Computed values

[RPBE] AuCu3Sn4 in C2/m, (010) surface, 8.4 Å film: density of states within about 0.2 eV of the Fermi energy = 0.433 states/eV per atom
[revPBE] beta-tin silicon, As_Si, 1-in-32 replacement: density of states within about 0.4 eV of the Fermi energy = 0.381 states/eV per atom
[PBE] C1b MnNiSb (110) surface, 8.3 Å slab: calculated band gap = 0.0 eV; vs experiment: bulk MnNiSb (C1_b half-Heusler, F-43m): band gap = 0 eV (metallic, no gap)
[BLYP] TiS (titanium monosulfide), (11-20)-oriented film, thickness t ≈ 8 Å: calculated band gap = 0.0 eV
[r2SCAN] Pd2Rh (0001) surface in P-3m1, No. 164, 13.5 Å slab (remark: doubtful: it includes the strain energy of another functional's geometry): specific surface energy = 1.6 J m⁻²
[SevenNet-l3i5 (machine-learned potential)] Sc7AlN8 in C2/m, neutral N vacancy (site 3 of 4), 32-atom cell, from the pure elements: formation energy = 3.5 eV
[PBEsol] Ti2Ni (111) surface in Fm-3m, No. 225, 13.3 Å slab: specific surface energy = 1.6 J m⁻²
[SevenNet-l3i5 (machine-learned potential)] TaWCo6 in P-6m2: bulk modulus B_0 = 290 GPa
[SevenNet-0 (machine-learned potential)] Al5P2As3 (11-20) surface in R3m, No. 160, 4.0 Å slab: specific surface energy = 0.5 J m⁻²
[PBEsol] Ba2ZrTiO6 in P4mm, F substituting for O (next to 1 Ti), 1 in 24: length of lattice vector a = 5.740 angstrom, lattice constant c = 4.150 angstrom, mean separation between the doped site and its nearest neighbour (NN) = 2.234 angstrom, volume change per atom = -0.067 %
[PBE] marcasite-type nickel diantimonide (001) surface, 7.8 Å slab: ⟨d_NN⟩ = 2.485 angstrom, extent of the slab's atomic coordinates along the surface normal = 5.760 angstrom, minimum distance between any two atoms = 2.462 angstrom
[r2SCAN] SnSi3O8 in P2, No. 3: mean separation ⟨d⟩ between tin and its 6 closest neighbors = 2.021 angstrom, mean separation ⟨d⟩ between silicon and its 6 closest neighbors = 1.807 angstrom
[PET-MAD-S 1.6 (machine-learned potential)] Zn2Cd2S3Se in Pm, No. 6, neutral V_S (site 1 of 3), supercell size: 32 atoms, reference: pure elements: formation energy = 2.4 eV
[PW91] NaHFCl (11-20) surface in R3m, No. 160, 8.1 Å slab: ionization potential = 7.1 eV
[PBE] Cd3SeTe2 in P6_3mc, No. 186, neutral V_Cd (next to 4 Te), supercell size: 36 atoms, reference: pure elements: formation energy = 2.5 eV
[vdW-DF] periclase (magnesium oxide), (001) surface plane, 8.5 Å slab: electron affinity = 1.5 eV; vs experiment: MgO (Fm-3m): electron affinity = 0.85 eV